DFT results

YGdCs2S4 (P-3m1, #164); r²SCAN+rVV10; average volume per atom: 29 Å³/atom
Pa2CuTl2S6 (C2/m, #12); r²SCAN+rVV10; effective density of states for holes at T = 300 K: 8.7e+20 cm^-3; energy separation to the next valence band of the same spin: 1.04 eV; absolute VBM↑–VBM↓ separation: 1.10 eV
Cu2SO4 (Fddd, #70); hybrid DFT (HSE06); calculated Eg (direct): 3.04 eV; calculated band gap with SOC: 2.99 eV
Ga6Ni6Y (Immm, #71); DFT (r2SCAN); Ga 4p PDOS per atom integrated over occupied states: 2.3; DOS-weighted average of E − EF over occupied Ga 4p states: -3.92 eV
SnCo2Y2 (Cmmm, #65); DFT (r2SCAN); density of states at the Fermi level with spin-orbit coupling: 0.33 per eV per atom
CuFr2O2 (I4/mmm, #139); r²SCAN+rVV10; optical dielectric constant (real part, 633 nm): -0.45; imaginary dielectric function ε2(633 nm): 1.6
MoBaTl2Br8 (P2/m, #10); r²SCAN+U+rVV10; minimum Mo–Br interatomic distance: 2.57 Å; minimum Tl–Br interatomic distance: 3.11 Å; minimum Ba–Br interatomic distance: 3.24 Å
FeLaCaO4 (I4mm, #107); DFT (r2SCAN); AFM–PM transition temperature TN: 403 K; molecular-field ordering temperature: 908 K; Curie–Weiss temperature: -828 K; spin wave (SW) bandwidth WSW: 104 meV; highest magnon speed: 43 km/s [experimental value: FeLaCaO4 (K2NiF4 type): Néel temperature = 370 K]
GaPt9V2 (P4/mmm, #123); DFT (r2SCAN); zz component of the V electric-field-gradient tensor in its principal axis system: -2.93 ×10²¹ V/m²; ηQ(V): 0.00; V quadrupolar coupling magnitude: 3.68 MHz; highest ν_NQR(V): 0.788 MHz; zz component of the Ga electric-field-gradient tensor in its principal axis system: 0.55 ×10²¹ V/m²; ηQ(Ga): 0.00
CeNiAl (P-62m); DFT (r2SCAN); minimum Ni–Al interatomic distance: 2.55 Å; minimum Ce–Ni interatomic distance: 2.87 Å
PuCr2Li3Se6 (C2/m, #12); DFT (r2SCAN); minimum Cr–Se interatomic distance: 2.59 Å; minimum Li–Se interatomic distance: 2.60 Å; minimum Pu–Se interatomic distance: 2.85 Å
Y3Pd5Cu2 (P4/mbm); DFT (r2SCAN); density of electronic states at εF: 0.43 per eV per atom